Computed values

crystal  space group  functional  formation enthalpy [eV/atom]
Y4HfPd15  P4/mmm  DFT-r2SCAN  -0.89
W2Co3Rh3  P-6m2  DFT-r2SCAN  -0.06
Ti<sub>2</sub>Sn(PO<sub>4</sub>)<sub>3</sub>  R-3c  r2SCAN+U  -2.65
Co<sub>2</sub>MnFe<sub>3</sub>(PO<sub>4</sub>)<sub>6</sub>  R3  r2SCAN+U  -2.10
(C4H4N2)(C4H4O4)  P-1  r2SCAN+rVV10  -0.37
ZrCuAu<sub>2</sub>  Pmmn  DFT-r2SCAN  -0.44
La<sub>2</sub>In<sub>3</sub>  Fdd2  DFT-r2SCAN  -0.66
SrLa<sub>2</sub>P  R-3m  r2SCAN+rVV10  -0.84
AgAu<sub>2</sub>Zn  Imm2  DFT-r2SCAN  -0.13
ZrMnNiAl5  I4mm  DFT-r2SCAN  -0.47
Sc<sub>3</sub>ZrAl<sub>8</sub>  P3m1  DFT-r2SCAN  -0.54
Pb<sub>2</sub>SiSe<sub>4</sub>  P2<sub>1</sub>/c  r2SCAN+rVV10  -0.61